DFT results

Na monomer on Cu(111) by r2SCAN+rVV10 -> shortest interatomic distance to Cu at the top of the lowest hopping barrier 2.77 Å, adatom height at the transition state of the easiest hop, relative to the clean surface's outermost atom 2.45 Å, Bader charge at the transition state of the lowest-barrier hop 0.83 e, magnitude of the adatom's Hirshfeld spin moment at the transition state of the lowest-barrier hop 0.00 μB